Calculations on holes in LiMg2RuH7 (space group P63/mmc) with r2SCAN+SOC (remark: The holes are so heavy that they may hop rather than move in bands, which the calculation assumes) yield an absolute Seebeck coefficient S(T = 300 K) at doping level N = 1e+18 cm⁻³ of 766 uV/K, an absolute Seebeck coefficient S(T = 300 K) at doping level N = 1e+19 cm⁻³ of 567 uV/K, an absolute Seebeck coefficient S(T = 300 K) at doping level N = 1e+20 cm⁻³ of 370 uV/K and an absolute Seebeck coefficient S(T = 300 K) at doping level N = 1e+21 cm⁻³ of 180 uV/K.
Calculations on WMoTe₄ (space group #35) with r2SCAN meta-GGA yield a powder SHG coefficient of 6.34 pm/V, a d_max for E(2ω) ∥ E(ω) of 9.73 pm/V and a Miller's ratio of 0.003 pm/V.
Calculations on K₂AgSb (space group #63) with r2SCAN+rVV10 yield a maximum phonon wavenumber of 203 cm⁻¹, a highest Γ-point LO phonon wavenumber of 203 cm⁻¹, a DOS-weighted average phonon frequency ωav of 95 cm⁻¹, a Debye temperature ΘD based on the mean phonon frequency ⟨ω⟩ of 183 K, a width of the widest forbidden frequency range between phonon bands of 13 cm⁻¹ and an E_ZPE of 17.7 meV per atom.
With r2SCAN meta-GGA, we obtain for ZrTiO₄ (space group #14) (remark: has imaginary modes) a frequency of the most unstable phonon mode of -168 cm⁻¹ and a maximum phonon wavenumber of 795 cm⁻¹.
Calculations on CaAu₂O₄ (space group #88) with r2SCAN+SOC yield an equilibrium electron-hole pair density of the undoped crystal at 900 K of 5.2e+15 cm⁻³.
Calculations on Te2O5 (space group P21) with r2SCAN meta-GGA yield a specific heat at constant volume at 298 K of 0.385 J/(g K).
Calculations on BaAg₂GeS₄ (space group #121) with r2SCAN meta-GGA yield a refractive index n⊥ for polarisation normal to c of 2.519 and an index of refraction for c-polarized light of 2.302.
With HSE06+SOC, we obtain for CB electrons in CuAuGa₂S₄ (space group #82) an absolute Seebeck coefficient S(T = 900 K) at doping level N = 1e+18 cm⁻³ of -413 uV/K, an absolute Seebeck coefficient S(T = 900 K) at doping level N = 1e+19 cm⁻³ of -223 uV/K and an absolute Seebeck coefficient S(T = 900 K) at doping level N = 1e+20 cm⁻³ of -81 uV/K.